Task: estimate the DD-PBE0 result for interstitial H in amorphous In2O3 (in cells of 150 atoms) (averaged over sites) (remark: a learned potential made the glass; not checked against measurements; in r2SCAN it would probably ionise first at most sites; a larger cell would probably lower r2SCAN's barrier at most sites).
Answer: lowest saddle-point energy relative to the initial site for one H hop between metals, q = -1 0.83 eV

Q: What does DFT (r2SCAN) give for O_i in a-In-Ga-Zn-O (In:Ga:Zn = 1:3:6) (averaged over sites) (remark: a learned potential made the glass; not checked against measurements; it may sooner change its charge at most sites; a lower hop is often missed)?
A: The lowest single-hop barrier (charge 0, the O-O bond passes to another pair of O) is 1.01 eV.

Q: What does hybrid DFT (HSE06) give for interstitial O in amorphous In-Ga-O with an In/Ga atomic ratio of 3/1 (averaged over sites) (remark: a learned potential made the glass; not checked against measurements; it may sooner change its charge at some sites; a lower hop is often missed)?
A: The lowest single-hop barrier (charge -2, the spare oxide ion moves on) is 0.91 eV.

Task: estimate the HSE06 (relaxed in HSE06) result for F_i in a-In-Ga-Zn-O (In:Ga:Zn = 10:1:1) (averaged over sites) (remark: a learned potential made the glass; not checked against measurements; a lower hop is often missed; one hop doesn't show how mobile it is; the sites that gave a value needn't be typical).
Answer: lowest F hopping barrier, q = -1 1.16 eV